- AlH2Cp adsorbed on Al-terminated NiAl(100): rev-vdW-DF2 (remark: an adsorbate's ring lies on the surface, and has nearly left its metal) Al-H bond length within the adsorbate 1.75 Å
- AlH(CH3) on the Al-terminated (110) surface of Al3Ta precovered with 17.2 F/nm², lateral cell area: 1.4 nm²: rev-vdW-DF2 (remark: the surface itself rearranges; the layer rearranges into a lower form than its reference; an adsorbed state may be short-lived; the layer has a lower arrangement that the search missed; may include a further rebuilding of the surface; the layer is metastable) Al-H bond length within the adsorbate 1.91 Å